Simulation summary

At the HSE06+D3(BJ)//r2SCAN+rVV10 level, an adsorbed manganese cluster of 6 atoms on single-layer MoTe₂ (best structure from the search, no reaction with the substrate) (remark: the same calculation in r2SCAN+rVV10 missed its lab check; rests on an intact structure that is metastable against reacting with the surface) shows a binding energy per atom relative to free atoms (positive = bound) of 1.55 eV and an energy to split into supported clusters of 4 and 2 atoms of 0.87 eV.